Simulation summary

Within DFT (r2SCAN), MgSc(CN<sub>2</sub>)N in R3m is found to have a volume of 11.1 Å³/atom.
Within r2SCAN+rVV10, BaIn<sub>4</sub>Te<sub>7</sub> in Pmn2<sub>1</sub> is found to have a volume of 37.2 Å³/atom.
Within r2SCAN+rVV10, Pb<sub>7</sub>Bi<sub>4</sub>Te<sub>13</sub> in P-1 is found to have a volume of 35.6 Å³/atom.
KCdWTe<sub>2</sub>Cl<sub>3</sub> in P3 was studied in r2SCAN+rVV10, where its volume equals 27.5 Å³/atom.
Within DFT (r2SCAN), Sr<sub>4</sub>Ge<sub>3</sub>O<sub>10</sub> in I4/mmm is found to have a volume of 11.8 Å³/atom.
Within vdW-DF-cx, ordered W<sub>0.75</sub>Mo<sub>0.25</sub>Se<sub>2</sub> in P-6m2 is found to have a volume of 20.1 Å³/atom.
TiNbRu<sub>2</sub> in R-3m was studied in DFT (r2SCAN), where its volume equals 15.1 Å³/atom.
LiCu<sub>2</sub>PSe<sub>4</sub> in I-42m was studied in DFT (r2SCAN), where its volume equals 21.2 Å³/atom.
As<sub>2</sub>Te<sub>2</sub>S in R-3m was studied in r2SCAN+rVV10, where its volume equals 25.6 Å³/atom.
Si<sub>8</sub>BC<sub>8</sub>P in P3m1 was studied in r2SCAN+rVV10, where its volume equals 10.4 Å³/atom.
Ni<sub>2</sub>GaGe in Fm-3m was studied in DFT (r2SCAN), where its volume equals 12.2 Å³/atom.
Within DFT-PBEsol, cobalt monogermanide (CoGe) in P6/mmm is found to have a volume of 13.3 Å³/atom.